SnAs₂O₇ (space group P2₁/c) by r²SCANh -> formation energy -1.4 eV/atom
BaLa2ZnS5 (space group I4/mcm) by r²SCAN -> mass density 4.85 g/cm^3, energy relative to competing phases -9 meV/atom, atomisation energy per atom 5.09 eV/atom
ThBaO₃ (space group Imma) by r²SCAN -> net magnetic moment μ 0.0 μB per atom
SrFrSb (space group P-6m2) by r²SCAN+rVV10 -> formation energy -0.7 eV/atom
Na3InS3 (space group C2/c), element: Na, temperature: 600, vacancies: 2 by PET-MAD, by classical dynamics -> base-10 logarithm of the sodium tracer diffusivity D* (or its upper bound) at 600 K and 2% vacancies on the Na sublattice, by MD using a universal MLIP -5.90 cm²/s, log σ_ion (or upper bound) for Na from uMLIP MD at T = 600 K and 2% Na-site vacancy concentration -1.25 S/cm, activation energy for Na diffusion with 2% Na vacancies from MD with a universal potential 0.35 eV
ZnCu₃O₄ (space group Pc) by r²SCAN -> mean atomic volume 10 Å3/atom
matlockite-type EuOCl by r²SCANh -> maximum local magnetic moment 5.93 μ_B, saturation magnetisation μ_0M_s 1.32 T, energy change from FM to the most stable non-FM ordering 0.0 meV per magnetic atom
VK₃OS₃ (space group Cmc2₁) by PBE -> mass density 2.03 g/cm^3, energy relative to competing phases -15 meV/atom, atomisation energy per atom 4.02 eV/atom